First-principles data

FeScW2O6F6 (R3) was studied in r2SCAN+U+rVV10, where its largest local moment equals 4.05 μ_B, its saturation magnetization equals 0.00 T and its energy advantage of parallel spin alignment over the best alternative arrangement equals -7 meV per magnetic atom.
La2O3 (R32) was studied in DFT (r2SCAN), where its net spin moment equals 0.00 μ_B/atom.
Within DFT (r2SCAN), ordered Hf0.5Zr0.5Co2Si (P-6m2) is found to have a largest local moment of 1.09 μ_B, a saturation magnetization of 0.00 T, a Fermi-level spin polarization magnitude of 0.00 % and an energy advantage of parallel spin alignment over the best alternative arrangement of -11 meV per magnetic atom.
Within r2SCAN+rVV10, Pt3P4 (Cc) is found to have a heat of formation of -0.66 eV atom⁻¹.